Simulation summary

When SrLa2Hg3 in P4/mmm is calculated with PBEsol+D3(BJ), the theoretical E_gap is 0.00 eV.
When O₈Sr₆Zr in Fm3̄m (at a pressure of 2 GPa) is calculated with HSE06 hybrid DFT, the theoretical E_gap is 5.41 eV.
We ran HSE06 hybrid DFT on CGe₃Si₄ in P4̄3m (remark: doubtful) and found that its theoretical E_gap is 0.27 eV.
When BiO₆PSr in P312 (in the unit cell of BaBiPO₆) is calculated with TASK, the theoretical E_gap is 2.26 eV.
We ran M06-SX on ordered BeSn₀.₅Si₀.₅P₂ in I4̄ (under biaxial strain of +3% in the (001) plane, other dimensions fixed) and found that its theoretical E_gap is 1.92 eV.
We ran evGW0@r²SCAN on O₆SbSr₂Y in C2/m and found that its theoretical E_gap is 6.41 eV.
When SeZn in P3m1 ((0001)-plane biaxial strain: +2%) is calculated with r²SCANh, the theoretical E_gap is 2.29 eV. Experiment gives unstrained SeZn (F-43m) a band gap of 2.7 eV (bulk).
When CaLa₂O₆V in R3̄ is calculated with GGA-PBEsol (remark: doubtful: the gap is so narrow that the bands may be crossed or inverted), the theoretical E_gap is 0.04 eV.
We ran GGA-PBEsol on C₂TaTi₂ in C2/c and found that its theoretical E_gap is 0.00 eV.
When InNaSe₃Zr in P2₁/m (in the unit cell of AgInZrSe₃) is calculated with r²SCAN0, the theoretical E_gap is 2.04 eV.
When C₅NNb₂Ta₄ in Cm is calculated with HSE06 hybrid DFT, the theoretical E_gap is 0.00 eV.
When CdLiRbS₂ in P3m1 (in the unit cell of CsLiCdS₂) is calculated with DFT-LDA, the theoretical E_gap is 1.34 eV.
We ran BLYP+SOC on Fe₂PdPt in P4/mmm (under biaxial strain of +2.4% in the (001) plane, other dimensions fixed) and found that its theoretical E_gap is 0.00 eV.
When HgZn3Te3S in Cm is calculated with r2SCAN meta-GGA, the theoretical E_gap is 0.66 eV.
When BaCu₂O₂ in I4₁/amd (+1.5% [100]/[001] shear strain) is calculated with r2SCAN meta-GGA, the theoretical E_gap is 1.57 eV.
When ordered In₀.₄Ga₀.₆As₀.₂P₀.₈ in R3m is calculated with DFT-LDA, the theoretical E_gap is 0.17 eV.
We ran HSE06 hybrid DFT on changchengite (BiIrS) and found that its theoretical E_gap is 1.47 eV.
When CoAlSi in P21/m (at 6 GPa) is calculated with HSE03, the theoretical E_gap is 0.00 eV.
When Al₂O₆SnZn in P3̄m1 (under biaxial strain of +2.4% in the (0001) plane, other dimensions fixed) is calculated with r²SCAN+rVV10, the theoretical E_gap is 0.00 eV.
We ran HISS on ZnGa2SiAs4 in I-42m (+2% biaxial strain in the (100) plane, other dimensions held) and found that its theoretical E_gap is 1.82 eV.
We ran PBE0 on ordered In₀.₇₅Ga₀.₂₅P₀.₇₅Sb₀.₂₅ in R3m (-1.5% strain applied along the [11̄00] axis) and found that its theoretical E_gap is 1.30 eV.
When AgIn₅La in P4/mmm is calculated with WC, the theoretical E_gap is 0.00 eV.
When Re₃Si₄ in I4/mmm (at a pressure of 4 GPa) is calculated with GGA-PBEsol, the theoretical E_gap is 0.00 eV.
When AlGa₂NP₂ in Imm2 ((001)-plane biaxial strain: -1%) is calculated with SCAN, the theoretical E_gap is 0.58 eV.